| Crystal | Symmetry | Case | Theory | Remark | Result | observed |
|---|---|---|---|---|---|---|
| Ti3V2Sn3 | P63/mcm | (10-10) surface | r²SCAN | - | surface energy 1.56 J/m2 | - |
| Nb6InSb | Pm-3 | - | PBEsol | - | logarithmic mean energy of the phonons that couple, with spin-orbit coupling 15.3 meV; London penetration depth without defects, with spin-orbit coupling 85 nm; coherence length without defects, with spin-orbit coupling 9.0 nm; spread of the superconducting gap over the Fermi surface, with spin-orbit coupling 35 %; product of λ and the phonons' mean square energy, with spin-orbit coupling 370 meV² | - |
| PbThTe3 | Fddd | temperature: 600, bands: hse06, carriers: holes, doping: 19 | AMSET without the carriers' screening of phonons (r²SCAN's bands fitted to HSE06's, with spin-orbit coupling) | - | mobility of holes at 600 K by AMSET 2 cm²/(V s); mobility of holes at 600 K by AMSET along the second-best axis 1 cm²/(V s); share of polar phonons in the pure crystal's scattering of holes at 600 K 98 %; rate at which polar phonons scatter holes in the pure crystal at 600 K 453.8 per ps; mobility with 10¹⁹ holes per cm³ at 600 K by AMSET 1 cm²/(V s); conductivity with 10¹⁹ holes per cm³ at 600 K by AMSET 2 S/cm | - |
| La2AcTaNb2O12 | Cc | - | r²SCAN | - | computed band gap 3.50 eV | - |
| Sc2C | P-3m1 | - | r²SCAN | - | volume 18.0 Å³/atom | - |
| ordered CdSe0.8S0.2 | P3m1 | (11-20) facet | r²SCAN+rVV10 | - | ionization potential 6.08 eV | - |
| CuScO2 | P2/c | - | HSE06 | - | computed band gap 2.95 eV | CuScO2 (phase not stated): optical gap = 3.3 eV |
| SF4 | P-42_1m | - | BSE on r²SCAN | - | linear dichroism of the S K edge 0.99 Mb; depth of the S K edge's first peak under the conduction band by the Bethe-Salpeter equation 7.8 eV | - |
| Zr2TiS3Cl3 | Pmmn | - | r²SCAN+rVV10 | - | formation energy -1.93 eV/atom | - |
| Y2Au6Cd | Fmmm | - | r²SCAN | - | magnetic moment 0.00 μB/atom | - |
| BeB2 | Cmcm | - | r²SCAN | - | volume 7.7 Å³/atom | - |
| VMnCo4Ge2 | I4_1/amd | - | r²SCAN | - | formation energy -0.28 eV/atom | - |
| PtAg3 | Pm-3m | - | r²SCAN | - | density 12.95 g/cm³; energy above competing phases 27 meV/atom; cohesive energy 3.59 eV/atom; states at Fermi level 0.30 per eV per atom | - |
| Li3Pd2Tl4 | P-3m1 | - | r²SCAN | - | bulk modulus 58 GPa | - |
| K2Zn2As2Br | I4/mmm | - | r²SCAN | - | formation energy -0.86 eV/atom | - |
| Ti5Ge3 | P63/mcm | - | r²SCAN | - | rise of the highest Raman-active line for 1% of linear compression 14.6 cm⁻¹ | - |
| HgGa2O4 | Pnma | temperature: 300 | HSE06 | - | lattice thermal conductivity in its best direction at 300 K by the Boltzmann equation in HSE06 13.05 W/(m K); mean lattice thermal conductivity with one isotope of each element at 300 K by the Boltzmann equation in HSE06 7.04 W/(m K); share of the heat-carrying phonons' scattering that is by four-phonon collisions at 300 K by the Boltzmann equation in HSE06 6.0 %; free path beyond which half of the heat is carried at 300 K by the Boltzmann equation in HSE06 24.1 nm; lattice thermal conductivity along a at 300 K by the Boltzmann equation in HSE06 4.25 W/(m K); lattice thermal conductivity along b at 300 K by the Boltzmann equation in HSE06 13.05 W/(m K) | - |
| HgAsP | Pna21 | - | r²SCAN | - | shear modulus 25 GPa; Young's modulus 64 GPa | - |
| Be2Sn2As3P | C2 | - | r²SCAN | - | density 4.91 g/cm³; energy above competing phases 3 meV/atom; cohesive energy 3.52 eV/atom | - |
| Hg4SiSe6 | C222 | (010) facet | r²SCAN+rVV10 | - | surface energy 0.25 J/m2 | - |
| Mo2O3 | P6322 | temperature: 300 | HSE06 | without scattering by electrons or spins, k-mesh untested | lattice thermal conductivity in its best direction at 300 K by the Boltzmann equation in HSE06 20.90 W/(m K); mean lattice thermal conductivity with one isotope of each element at 300 K by the Boltzmann equation in HSE06 11.48 W/(m K); lattice thermal conductivity along a at 300 K by the Boltzmann equation in HSE06 5.99 W/(m K); lattice thermal conductivity along b at 300 K by the Boltzmann equation in HSE06 5.99 W/(m K); lattice thermal conductivity along c at 300 K by the Boltzmann equation in HSE06 20.90 W/(m K) | - |
| Cu6Zn6Ge | I4/mmm | - | r²SCAN, from the Fermi surface | - | mean plasma frequency 7.46 eV | - |
| Ba4LaO5 | I4 | - | r²SCAN | - | density 6.29 g/cm³; energy above competing phases 28 meV/atom; cohesive energy 5.46 eV/atom; states at Fermi level 0.21 per eV per atom | - |
| ordered SnTe0.5S0.5 | Pmn2_1 | temperature: 300 | r²SCAN+rVV10 | - | lattice thermal conductivity along c at 300 K by the Boltzmann equation in r2SCAN 1.04 W/(m K) | - |